Computed values

When unstrained SiC (3C, F-43m) is measured, the smallest direct gap is 6.0 eV (298 K). When 4H-silicon carbide (space group P6₃mc, no. 186) (-1% axial strain in the [11-20] direction) is calculated with LAK, the theoretical E_g^dir is 4.191 eV.

We ran PBEsol on PdPt₂Fe (space group P4/mmm, no. 123) (at the lattice parameters of FePt₂Ni) (remark: without LO-TO splitting) and found that its highest phonon wavenumber at q = 0 (without LO–TO splitting) is 270 cm-1.

When G-phase Ni₁₆Ti₆Ge₇ ((110) biaxial strain, ε = +1.2%) is calculated with PBEsol, the theoretical bandgap is 0.00 eV.

We ran PET-MAD-S 1.6 (machine-learned potential) on Ga₂InP₂As (space group Imm2, no. 44) and found that its B_0 is 69 GPa.